DFT results

[SCAN] YBCO (Ba2YCu3O7) (remark: in its own antiferromagnetic order): net moment = 0.00 μB per atom
[PBE0] K2EuSiSe5 (P21/c): net moment = 0.78 μB per atom
[vdW-DF3-opt2] BaV6O11 (P63/mmc): net moment = 0.07 μB per atom
[optB86b-vdW] TlCr5Se8 (C2/m): net moment = 0.21 μB per atom